Calculated properties

With transition-state theory on rev-vdW-DF2//r2SCAN+rVV10, we obtain for the reaction [C2H4S2]H* + Hf(NMe2)4 → [C2H4S2]Hf(NMe2)3* + HNMe2 (Hf(NMe2)4 = tetrakis(dimethylamido)hafnium) at a full inhibitor layer of 1,2-ethanedithiol (bound by ethanedithiol → C2H5S2* + ½ H2; 3.2 per nm²), less one molecule per cell, on Ru(0001) (clean surface) (1.57 nm² cell, gas at 10 Pa) (remark: not checked against measurements; with estimated vibrations) a Arrhenius activation energy of the reaction from the adsorbed state (250 °C) of 0.13 eV, a log10 of the rate constant of the reaction from the adsorbed state in s⁻¹ (250 °C) of 7.3, a log10 of the reverse rate constant in s⁻¹ (250 °C) of 2.1, a Arrhenius activation energy of desorption of the gaseous product (250 °C) of 0.57 eV, a log10 of the rate constant of desorption of the gaseous product in s⁻¹ (250 °C) of 12.6 and a log10 of the reaction probability per collision (250 °C) of -3.7. With transition-state theory on rev-vdW-DF2//r2SCAN+rVV10, we obtain for the reaction RuO4 → RuO3* + O* on W(110), with half a layer of O in threefold hollows (2×1) (1.13 nm² cell, gas at 10 Pa) (remark: this method missed its lab check on sticking probabilities; a bond of the adsorbed molecule is much longer than in the gas; a higher saddle may lie on the way; a lower path may exist; includes a rearrangement of the surface; other bonds change too) a Arrhenius activation energy of the reaction from the adsorbed state (250 °C) of 0.27 eV, a log10 of the rate constant of the reaction from the adsorbed state in s⁻¹ (250 °C) of 10.5 and a log10 of the forward rate per site in s⁻¹, ignoring the reverse reaction (250 °C) of 4.3. With transition-state theory on ωB97M-V//r2SCAN+rVV10, we obtain for the reaction RuCp2 → Ru(C5H5)* + C5H5* (opening one of the surface's Si-Si bonds; RuCp2 = bis(cyclopentadienyl)ruthenium) on H–Si(110) (every top-layer Si singly H-terminated) (1.25 nm² cell, gas at 10 Pa) (remark: r2SCAN+rVV10 missed its lab check on sticking probabilities; from a constrained structure, not a true saddle; the product isn't quite the equation's; with estimated vibrations) a log10 of the net rate per site in s⁻¹, ignoring competing reactions (150 °C) of -37.6, a log10 of the net rate per site in s⁻¹, ignoring competing reactions (250 °C) of -30.2, a log10 of the net rate per site in s⁻¹, ignoring competing reactions (350 °C) of -25.1 and a log10 of the net rate per site in s⁻¹, ignoring competing reactions (450 °C) of -21.5. Calculations on tricarbonyl(trimethylenemethane)ruthenium adsorbed on a full inhibitor layer of isopropanol (bound by iPrOH → C3H7O* + ½ H2; 3.4 per nm²), less one molecule per cell, on Cu(111) (clean surface) (1.48 nm² cell, gas at 10 Pa) with transition-state theory on optB88-vdW//r2SCAN+rVV10 (remark: not checked against measurements; it binds more strongly between the inhibitors; rates may be too high at low temperature; the inhibitors move aside, over an unknown barrier; with estimated vibrations) yield a log10 of the equilibrium fractional coverage by the intact molecule, ignoring reactions (250 °C) of -14.1. Calculations on MoCl5 adsorbed on a full inhibitor layer of 1,3-diisopropylimidazol-2-ylidene (bound by IiPr → C9H15N2* + ½ H2; 1.7 per nm²), less one molecule per cell, on pristine TiN(100) (1.78 nm² cell) with transition-state theory on rev-vdW-DF2//r2SCAN+rVV10 (remark: not checked against measurements; its electronic state is in doubt; with estimated vibrations) yield a Arrhenius activation energy of molecular desorption (400 °C) of 5.72 eV, a log10 of the rate constant of molecular desorption in s⁻¹ (250 °C) of -35.9, a log10 of the rate constant of molecular desorption in s⁻¹ (400 °C) of -23.6 and a log10 of the rate constant of molecular desorption in s⁻¹ (550 °C) of -15.8. With r2SCAN+rVV10, we obtain for the reaction Ru(tmm)(CO)3 → Ru(tmm)(CO)2* + CO (Ru(tmm)(CO)3 = tricarbonyl(trimethylenemethane)ruthenium) at a full inhibitor layer of (dimethylamino)trimethylsilane (bound by SiMe3(NMe2) → SiC3H9* + C2H6N*; 0.8 per nm²) on bare amorphous HfO<sub>2</sub> substrate (1.19 nm² cell) (remark: one patch of a glass that a learned potential made) a Bader charge of the reacting O atom at the transition state of -1.29 e, a Bader charge of the reacting Ru atom at the transition state of 0.86 e and a Bader charge of the reacting C atom at the transition state of 1.05 e. Calculations on bis(ethylbenzene)molybdenum adsorbed on amorphous Al<sub>2</sub>O<sub>3</sub> with 7.2 × 10¹⁴ F atoms/cm² (2.22 nm² cell) with transition-state theory on HSE06-D3(BJ)//r2SCAN+rVV10 (remark: not checked against measurements; a structure isn't fully relaxed; one patch of a glass that a learned potential made; the slab has a lower form) yield a Arrhenius activation energy of molecular desorption (250 °C) of 1.28 eV, a log10 of the rate constant of molecular desorption in s⁻¹ (150 °C) of 3.1, a log10 of the rate constant of molecular desorption in s⁻¹ (250 °C) of 6.0, a log10 of the rate constant of molecular desorption in s⁻¹ (350 °C) of 8.0 and a log10 of the rate constant of molecular desorption in s⁻¹ (450 °C) of 9.4. With rev-vdW-DF2//r2SCAN+rVV10, we obtain for the reaction [C4H9S]* + MoCl5 → Cl* + [C4H9S]MoCl4 at a full inhibitor layer of butanethiol (bound by BuSH + OH* → C4H9S* + H2O; 3.8 per nm²) on non-crystalline RuO<sub>2</sub> skin on Ru(0001) carrying 3.8 OH groups per nm² (native oxide of ruthenium, modelled) (1.57 nm² cell) (remark: not checked against measurements; an unconfirmed saddle; its electronic state is in doubt; one patch of a glass that a learned potential made) a transition-state energy (relative to the separated reactants) of -0.76 eV.